Crystal	Case	Method	Remark	Net Ir growth per cycle (100 °C) [atoms/nm²]	Net Ir growth per cycle (200 °C) [atoms/nm²]	Net Ir growth per cycle (300 °C) [atoms/nm²]	Net Ir growth per cycle (400 °C) [atoms/nm²]
thermal atomic layer deposition of iridium on Ir(211) from iridium acetylacetonate (Ir(acac)3) and CH3OH	doses: 10 Pa for 2 s then 100 Pa for 10 s, with 5 s purges, acac: acetylacetonate	a mean-field microkinetic model on optB88-vdW//rev-vdW-DF2 (worse than guessing on published processes)	this model missed its lab check; every site acts as a step edge in the model; the model has no sink for the precursor's carbon, so any that stays limits growth; no growth of Ir, with solid C favoured; that may be false, as this functional puts deposition too far uphill	0.00	0.00	0.00	0.00